Simulation summary

Crystal & Symmetry & Theory & Field gradient Vzz (Ag) [×10²¹ V/m²] & Field gradient's asymmetry (Ag) \\
\hline
Ti₈AgZn₃ & P4/mmm & DFT-r2SCAN & -6.56 & 0.00 \\